DFT results

otherwise clean GaN(10-10), reaction NH2* → NH* + H* (decomposition of an adsorbed fragment; the group's H moves to a surface N atom that is three or more bonds from its site, and its N atom bonds to a surface Ga atom that is two bonds from its site) at two bonded surface atoms (Ga-NH2 and N-H), 1.32 nm² cell
functional: r²SCAN+rVV10
net Bader charge of the reacting Ga atom at the saddle point: 1.65 e
net Bader charge of the reacting H atom at the saddle point: 0.46 e